At the MACE-MPA-0 (machine-learned potential) level, Ba2CuAu3P8 (space group C2, #5) shows a maximum zone-centre vibrational frequency of the computational cell of 367.9 cm-1 and a BaAu2P4–BaCu2P4 mixing energy (Fddd endmembers as reference) of 2.575 meV atom⁻¹.

At the PBEsol level, a lead substitutional in hexagonal close-packed Ag (1 in 36) shows a D(E) averaged from about 0.4 eV below to about 0.4 eV above E_F of 0.266 states/eV per atom.

According to optB88-vdW, iridium replacing niobium in NbVO5 (space group Pnma, #62) (1 in 4) (remark: doubtful: the moment doesn't fit the electron count, so bands are partly filled on this k-mesh) has a M_tot per cell of 1.5 μ_B and a maximum local spin moment of 0.669 μ_B.

At the HSE06 level, tungsten replacing aluminum in Nb2AlC MAX phase (space group P6_3/mmc, #194) (1 in 8) shows a D(E) averaged from about 0.4 eV below to about 0.4 eV above E_F of 0.330 states/eV per atom.

According to rev-vdW-DF2, the Ca4ZrPd5 (1 1 0) surface (space group P4/mmm, #123) (9.7 Å film) (remark: doubtful: it includes the strain energy of another functional's geometry) has a surface energy per unit area of 0.99 J/m^2.

According to r2SCAN+D3(BJ), a sheet of ThOHCl (space group R-3m, #166) (2 layers) has an ionisation energy of 8.12 eV.

According to PBEsol, W substituting for Ni in L12 Ni3Fe (space group Pm-3m) (1 in 24) has a D(E) averaged from about 0.4 eV below to about 0.4 eV above E_F of 0.930 states/eV per atom, a spin polarization near the Fermi level of -53.42 %, a M_tot per cell of 34.74 μ_B and a maximum local spin moment of 2.857 μ_B.

At the HSE06 level, PtNi6Cu (space group P4/mmm, #123) shows a net magnetization of 0.69 μ_B/atom.

At the LDA level, the Zr2Si (1 0 0) surface (space group I4/mmm, #139) (3.9 Å film) shows an E_vac − E_F of 3.85 eV.

According to r2SCAN, the (100) surface of Zr4NbN4 (space group I4/m) (7.1 Å film) has a mean distance to the closest neighbouring atom of 2.144 Å, a z_max − z_min of the slab's atomic positions of 6.413 Å and a shortest nearest-neighbor distance of 2.043 Å.

At the optB86b-vdW level, the In3PAs2 (10-10) surface (space group P-3m1, #164) (13.7 Å film) (remark: doubtful: it includes the strain energy of another functional's geometry) shows a surface energy per unit area of 0.85 J/m^2.

According to rev-vdW-DF2, the PbTe2 (1 0 0) surface (space group Pnnm, #58) (9.2 Å film) has a calculated electronic band gap of 0.00 eV.

At the r2SCAN level, YSc6InSiN7 (space group P1) (close pair) shows a d_min(Si–Si) of 2.376 Å.

At the PET-OMat-S (machine-learned potential) level, CuCdGaS3 (space group Cm, #8) shows a G_H of 25.95 GPa, an aggregate Young's modulus Y (VRH) of 68.72 GPa, a Voigt-Reuss-Hill Poisson ratio ν_VRH of 0.324, a polycrystalline longitudinal sound velocity of 4.729 km s⁻¹, a transverse wave speed c_T in a polycrystalline solid of 2.414 km s⁻¹ and a θ_D^el of 290.7 K.

According to PBEsol, a neutral Se vacancy (site 1 of 4) in KLaGeSe4 (space group P21) (28-atom cell, from the pure elements) has a formation energy of 1.52 eV.

At the WC level, a neutral calcium-on-gold antisite (site 1 of 3) in Ca6Au5Cu (space group Cmmm, #65) (36-atom cell) shows a D(E) averaged from about 0.4 eV below to about 0.4 eV above E_F of 0.634 states/eV per atom.

At the HSE06 level, a (010) film of MnB4 (about 11 Å thick, with C for the outermost B) (remark: doubtful) shows a net magnetization of 0.29 μ_B/atom.

According to r2SCAN, a neutral Zr vacancy (next to 2 Ni and 10 Si) in Zr2NiSi3 (space group Fmmm) (24-atom cell, from the pure elements) has a formation energy of 3.94 eV.

At the AM05 level, a (001) film of YFe4Sn6 (about 9 Å thick (on the ordered crystal's own axes), with Ge for the outermost Sn) shows a D(E) averaged from about 0.2 eV below to about 0.2 eV above E_F of 0.810 states/eV per atom, a spin polarization near the Fermi level of -30.73 % and a maximum local spin moment of 1.690 μ_B.

At the HSE06 level, cesium replacing barium (site 2 of 3) in Ba5La3S8 (space group R-3m, #166) (1 in 10) shows a D(E) averaged from about 0.4 eV below to about 0.4 eV above E_F of 0.261 states/eV per atom.

According to r2SCAN, a neutral Y vacancy (next to 3 S and 3 Se) in Y6Se2S3 (space group P-1) (33-atom cell) has an avg. 1NN radial relaxation around the defect (+ outward, − inward) of -0.001 Å and a greatest distance moved by any host atom of 0.062 Å.

At the LDA level, SbVO4 (space group I4_1md, #109) (remark: doubtful: the moment doesn't fit the electron count, so bands are partly filled on this k-mesh) shows a maximum local spin moment of 1.974 μ_B.

According to HSE06, cadmium replacing mercury (site 4 of 4) in Hg4STe3 (space group R3m, #160) (1 in 16) (remark: doubtful: it includes the strain energy of another functional's geometry) has a substitution energy E_sub of -0.71 eV.

According to PBEsol, Cd4ZnS4Se (space group R3m, #160) has a CBM effective mass of 0.11 mₑ.

According to HSE06, the (110) surface of Ti3RuPd4 (space group P4/mmm) (9.0 Å film) has an E_vac − E_F of 4.39 eV.

At the rev-vdW-DF2 level, a sheet of PtTa2S2Se4 (space group C2/m, #12) (1 layer) shows a ΔH_f of -0.70 eV per atom.

At the r2SCAN level, Ba2LaTi3O9 (space group P2/m, #10) shows a D(E) averaged from about 0.4 eV below to about 0.4 eV above E_F of 0.232 states/eV per atom.

At the optPBE-vdW level, a neutral tin vacancy in Sn2Ge3 (space group I4_1, #80) (30-atom cell, Sn-rich) (remark: doubtful: it includes the strain energy of another functional's geometry) shows a formation energy of 1.20 eV.

At the HSE06 level, the Hf2RuSi2 (1 0 0) surface (space group P4/mbm, #127) (15.6 Å film) shows an E_vac − E_F of 4.17 eV.

According to HSE06, chlorine replacing selenium (site 1 of 3) in HgZn3Se4 (space group Pmn2_1, #31) (1 in 16) has a calculated largest E_g near the Fermi energy of 1.440 eV and a calculated energy gap between occupied and unoccupied states of 0.000 eV.

At the WC level, the TiSiC2 (1 1 0) surface (space group Pmc2_1, #26) (11.4 Å film) (remark: doubtful: it includes the strain energy of another functional's geometry) shows a surface energy per unit area of 1.95 J/m^2.

At the PBEsol level, lanthanum replacing tantalum in M'-GdTaO4 (1 in 4) shows a M_tot per cell of 26 μ_B and a maximum local spin moment of 6.843 μ_B.